Computed values

compound & space group & case & method & result \\
\hline
Sr8Pd5Au & I-4 & - & TASK & density of states within about 0.4 eV of the Fermi level 0.415 states/eV per atom \\
PdPtSb2(10-10) surface & P-3m1 & slab thickness = 10.7 Å & v2-sregTM & calculated band gap 0.00 eV \\
Co4NiVS8 & R3m & neutral Ni_S (next to 4 Co), calculated in a cell of 28 atoms & r2SCAN & density of states within about 0.4 eV of the Fermi level 0.252 states/eV per atom; spin polarisation near the Fermi level -9.02 %; net spin moment of the cell 5.998 μB; largest spin moment on one atom 2.181 μB \\
ordered MoSe1.6Te0.4 & - & neutral V_Se (site 7 of 8) in a sheet, calculated in a cell of 30 atoms & PBEsol & electron affinity 4.34 eV \\